[HSE06@PBE] pyrite-type germanium dioxide, (001) slab, 4.8 Å thin film: calculated energy gap = 2.6 eV [experimental value: bulk GeO2 (rutile, P42/mnm): band gap 4.68 eV]